Simulation summary

When a substitutional Ge impurity at the Zr site adjacent to an O monovacancy (GeZr–VO) in monoclinic ZrO2 [P21/c] (charge -1, spin 1/2, on the O site with 3 Zr at a mean 2.09 Å, about C1 symmetry, nucleus: Zr with 6 O at 2.03 to 2.19 Å, 3.5 Å from the atom with the most spin) is calculated with hybrid DFT (HSE06), the quadrupole coupling eQVzz/h of ⁹¹Zr is -67.0 MHz, the field-gradient asymmetry η is 0.36, the net spin on the atom (in its Voronoi cell) is 0.076 electrons, the net s spin on the atom (in its PAW sphere) is 0.007 electrons, the net p spin on the atom (in its PAW sphere) is 0.003 electrons and the net d spin on the atom (in its PAW sphere) is 0.027 electrons.